We ran r2SCAN on CaNi2CuGa4 (space group No. 166) and found that its Ga 4p orbital occupancy per atom is 2.5 and its centroid of the occupied Ga 4p PDOS (EF = 0) is -3.60 eV.
We ran r2SCAN+rVV10 shifted to the HSE06 gap on Cs2PaSe3 (space group No. 63) and found that its refractive index along the a axis at 589 nm is 2.05, its refractive index nb at 589 nm is 2.32 and its refractive index nc at 589 nm is 2.05.